compound & space group & system & functional & result & experiment \\
\hline
Y3Ni6Al2 & Im-3m & - & r²SCAN & percentage of the positive CTE contribution offset by negative-Grüneisen modes at room temperature (r2SCAN) 0.00 %; mean linear thermal expansion coefficient at room temperature within the full quasi-harmonic approximation (r2SCAN) 12.5 ppm/°C & - \\
B2 CoGa & Pm-3m & - & r²SCAN & shear modulus μ 93 GPa; tensile modulus 238 GPa & - \\
Mg3TiNi2 & Fd-3m & - & r²SCAN & line resistivity at 8 nm linewidth and 300 K (square cross-section, r2SCAN) 52.6 micro-ohm cm & - \\
(10-14)-oriented PbSnTe2 surface & R-3m & - & r2SCAN+rVV10 & specific surface energy 0.34 J m-2 & - \\
CuCdAlTe3 & Cm & temperature: 300 & HSE & κ_L along the highest-κ_L direction (BTE, HSE06, 300 K) 5.81 W/m·K; isotropic average of κ_l at room temperature in the absence of isotopic disorder (HSE06 Boltzmann transport calculation) 5.22 W/m·K; 4ph share of the total scattering rate of heat-carrying phonons at room temperature (HSE06 phonon BTE) 16.0 %; HSE06 BTE mean free path Λ_50 at 50% thermal conductivity accumulation at room temperature 135.0 nm; BTE-calculated a-axis lattice thermal conductivity κ_L at room temperature at the HSE06 level 4.76 W/m·K; κ_ph,b (300 K, HSE06 BTE) 5.81 W/m·K & - \\
PtGaGe & F-43m & - & r²SCAN & B_0 133 GPa & - \\
MgHg2 & I4/mmm & - & r²SCAN & enthalpy of formation -0.13 eV atom⁻¹ & formation enthalpy = -0.209 eV/atom (298 K, Knudsen effusion mass spectrometry) \\
Y2CS & R-3m & - & r2SCANh & computed minimum direct band gap 0.84 eV; crystal density 4.84 g/cm3; energy relative to competing phases -55 meV/atom & - \\
ScRuSn & I4/mmm & - & r²SCAN & crystal density 7.20 g/cm3; energy relative to competing phases -69 meV/atom; atomisation energy per atom 5.19 eV atom⁻¹; density of states at the Fermi level 0.27 per eV per atom & - \\
Cu2CdSiSe3S & Cm & - & r²SCAN & net magnetic moment μ 0.00 μ_B/atom & - \\
Ho2RuZn3 & R-3m & - & r²SCAN & shear modulus μ 51 GPa; tensile modulus 131 GPa & - \\
Tl2CeCu2Se4 & C2/m & - & r²SCAN & net magnetic moment μ 0.00 μ_B/atom & - \\